According to DFT (r2SCAN), Tl₂Ba₂CaNi₂O₈ (I4/mmm) has a V/N of 14 A^3/atom. At the DFT-PBE level, CdS (Pm-3m) shows a D_calc of 6.05 g/cm3, a formation energy with respect to competing phases of 646 meV per atom, a cohesion energy of 1.91 eV atom⁻¹ and a D(EF) of 0.81 per eV per atom. Experiment gives CdS (P63mc) a cohesive energy of 538 kJ/mol (heats of formation). Experiment gives CdS (wurtzite, zincblende) a density of 4.82 g/cm³ (300 K).